First-principles data

a mean-field microkinetic model on r2SCAN+rVV10//rev-vdW-DF2 (worse than guessing on published processes) gives NbSi2 thermal ALD with alternating NbF5 and SiH4 pulses, NbF5 first, on Si-terminated NbSi2(10-12) (doses: 10 Pa for 2 s then 100 Pa for 10 s, with 5 s purges) (remark: this model missed its lab check; saturation is unsure, as dense layers rebuild the surface; self-limited growth; the amount may depend on the film's assumed reach) a net Nb growth per cycle (200 °C) of 13 atoms/nm², a net Si growth per cycle (200 °C) of 25 atoms/nm², a net Nb growth per cycle (300 °C) of 13 atoms/nm², a net Si growth per cycle (300 °C) of 27 atoms/nm², a net Nb growth per cycle (400 °C) of 14 atoms/nm² and a net Si growth per cycle (400 °C) of 27 atoms/nm².